Calculated properties

Compound	Symmetry	Method	Remark	Result
SrSnSe2	Cm	r2SCAN+rVV10	-	hole effective mass along the b axis 0.11 m_0; hole effective mass at 18° from the normal to the ab plane 0.17 m_0; effective mass of holes at 18° to the a-axis 0.21 m_0
orthorhombic ZnY3Te2	Immm, No. 71	r2SCAN+rVV10	-	interband ε2 at 0.5 eV 24; interband ε2 at 0.75 eV 22; interband ε2 at 1 eV 22; interband ε2 at 1.25 eV 17; interband ε2 at 1.5 eV 14; interband ε2 at 2 eV 8.7
RbCdNiCl6	C2	r2SCAN+U+rVV10	-	E_hull 120 meV/atom; crystal density 3.05 g cm⁻³
monoclinic SbAs3Se6	P21/m, No. 11	HSE06	-	calculated band gap Eg 0.94 eV
orthorhombic Ir3Co7	Amm2, No. 38	r²SCAN	metallic, and in good metals electrons carry most of the heat	Pugh ratio (K/G) 1.93; speed of sound (longitudinal) 5.17 km s⁻¹; transverse sound velocity 2.86 km s⁻¹; mean sound velocity vm 3.19 km s⁻¹; Debye characteristic temperature 413 K; minimum lattice contribution to the thermal conductivity 1.1 W m-1 K-1
orthorhombic EuRbSiS4	P212121, No. 19	r2SCAN+rVV10	-	cell volume per atom 26.1 Å³ per atom
Sc3Zr3NiTe2	P-62m	r²SCAN	-	net magnetic moment μ 0.00 μB per atom
CaPdCd2	Pnma	r²SCAN	-	L* (CIELAB colour) 83; a* value 2; CIE b* 13; colour coordinate C* (CIELAB) 13